| formula | space group | functional | remark | result |
|---|---|---|---|---|
| Zr3Mn2Zn | P4/mmm | SevenNet-l3i5 (machine-learned potential) | - | c11 177.2 GPa; c12 103.2 GPa; c13 102.4 GPa; c33 146.3 GPa; c44 -3.78 GPa |
| Au2Cu3 | I4/mmm | PET-OMat-S (machine-learned potential) | - | c11 132.8 GPa; c12 145.0 GPa; c13 134.8 GPa; c33 170.3 GPa; c44 64.02 GPa |
| LaPd₄Sn₂ | I4/mcm, tetragonal | PET-OMat-S (machine-learned potential) | - | c11 133.1 GPa; c12 100.3 GPa; c13 98.96 GPa; c33 153.1 GPa; c44 33.14 GPa |
| Mg₂Au₄CuSn | R3̄m, rhombohedral | PET-OMat-S (machine-learned potential) | - | c11 137.7 GPa; c12 76.37 GPa; c13 64.11 GPa; c33 103.4 GPa; c44 12.44 GPa |
| barium aluminum oxide (BaAl₂O₄) | P6₃22, hexagonal | GGA-PBEsol | doubtful: the cell is unstable against strain in DFT | c11 141.1 GPa; c12 65.97 GPa; c13 49.23 GPa; c33 214.7 GPa; c44 -12.68 GPa |
| BaRu2O6 | P-31m | HSE06 | - | c11 183.4 GPa; c12 171.0 GPa; c13 57.12 GPa; c33 94.43 GPa; c44 28.98 GPa |
| KCuH₂ | I4̄2d, tetragonal | MACE-MPA-0 (machine-learned potential) | - | c11 83.32 GPa; c12 5.96 GPa; c13 32.25 GPa; c33 52.94 GPa; c44 -50.94 GPa |
| Ti₆O₂N | P4₂/mnm, tetragonal | GGA-PBEsol | doubtful: the cell is unstable against strain in DFT | c11 144.8 GPa; c12 357.5 GPa; c13 113.2 GPa; c33 404.2 GPa; c44 151.8 GPa |
| PdCu₂Al | F4̄3m, cubic | EAM (force field) | - | c11 90.72 GPa; c12 114.4 GPa; c44 56.21 GPa |
| Cr2CoGe | F-43m | r²SCAN | doubtful | c11 174.3 GPa; c12 180.7 GPa; c44 98.31 GPa |
| MoFePtNi | I-4m2 | EAM (force field) | - | c11 106.1 GPa; c12 182.7 GPa; c13 151.4 GPa; c33 240.9 GPa; c44 75.47 GPa |
| LaGa₃Al | I4mm, tetragonal | PET-OMAD-S (machine-learned potential) | doubtful: it relaxed to a cell whose proportions differ from the given one's by over 8% | c11 68.37 GPa; c12 81.73 GPa; c13 36.81 GPa; c33 127.7 GPa; c44 0.13 GPa |